[r²SCAN] Sr₂Rh₉B₆ (space group P6/mmm, No. 191): CIE L* = 76, CIE a* = 0.00, yellowness (b*) = 10, C* value in CIELAB color space = 10
[r²SCAN+U+rVV10] NiMn₂O₆ (space group C2/m, No. 12): K/G = 1.53, speed of longitudinal sound waves = 5.58 km s⁻¹, transverse sound velocity = 3.30 km s⁻¹, mean sound velocity v_m = 3.65 km s⁻¹, T_Debye = 502 K, minimum lattice contribution to the thermal conductivity = 1.4 W/m·K
[r²SCAN+rVV10] Y3Se (space group P-6m2): plasma frequency = 2.39 eV, rms Fermi velocity ⟨v_F²⟩^(1/2) = 3.18 ×10⁵ m/s, electrical resistivity times electron MFP = 27.8 ×10⁻¹⁶ Ω m², minimum unscreened plasma frequency = 1.26 eV, maximum plasma frequency = 2.79 eV, figure of merit ρλ along the optimal transport axis = 20.3 ×10⁻¹⁶ Ω m²
[r²SCAN+rVV10] Cs4GeBr6 (space group R-3c): electron density-of-states effective mass = 1.5 m_0, conduction band effective density of states N_c at room temperature = 4.5e+19 cm^-3, CB1–CB2 separation = 0.15 eV, hole effective mass = 6.2 m_0, hole DOS mass m_dh = 6.2 m_0, effective density of states in the valence band at room temperature = 3.9e+20 cm^-3
[r²SCAN] Sr₂MgAg₇ (space group P4̄m2, No. 115): plasma frequency = 5.01 eV, rms Fermi velocity ⟨v_F²⟩^(1/2) = 6.96 ×10⁵ m/s, electrical resistivity times electron MFP = 15.4 ×10⁻¹⁶ Ω m², minimum unscreened plasma frequency = 4.76 eV, maximum plasma frequency = 5.48 eV, figure of merit ρλ along the optimal transport axis = 13.4 ×10⁻¹⁶ Ω m²
[r²SCAN] K2AlCl4F (space group P4/mmm): E_g (r2SCAN, no SOC) = 5.60 eV
[r²SCAN] ErNiAl₄ (space group Cmcm, No. 63): bare Drude plasma energy = 4.42 eV, lowest of the three principal unscreened plasma energies = 2.88 eV, lowest bulk plasmon energy = 15.97 eV, α_s (opaque sample) = 38 %, visible light transmittance of a 10 nm film = 17 %, width of the hyperbolic region = 0.00 eV
[r²SCAN] ZrIn₃ (space group I4/mmm, No. 139): interband imaginary permittivity ε″ at 0.5 eV = 16, interband imaginary permittivity ε″ at 0.75 eV = 16, interband imaginary permittivity ε″ at 1 eV = 12, interband imaginary permittivity ε″ at 1.25 eV = 17, interband imaginary permittivity ε″ at 1.5 eV = 22, interband imaginary permittivity ε″ at 2 eV = 32
[r²SCAN] TaNb6W (space group Amm2): absorption cross section per unit volume of a small sphere in water from 400 to 700 nm = 13 μm²/μm³, absorption cross section per unit volume of a small sphere in water from 700 to 1350 nm = 4.9 μm²/μm³
[r²SCAN] YPd₃Si₂ (space group C2/m, No. 12): DOS(E_F) = 0.43 per eV per atom
[r²SCAN] HfZrMoNi (space group F4̄3m, No. 216): real permittivity ε′ at 633 nm = -4.7, ε″(633 nm) = 20
[r²SCAN] Zr₄GaSi (space group P4/mcc, No. 124): mean atoms-in-molecules (AIM) charge on Zr = 0.80 e, mean atoms-in-molecules (AIM) charge on Ga = -1.50 e, mean atoms-in-molecules (AIM) charge on Si = -1.70 e